DFT results

With a collision-limit estimate on CCSD(T)//PBE0-D3(BJ) with Lindemann falloff, we obtain for the gas-phase reaction AlCpI2 → AlCpI + I (remark: not checked against measurements) a decadic logarithm of the maximum rate coefficient in s⁻¹ at 300 °C in 100 Pa of N2 of -11.6.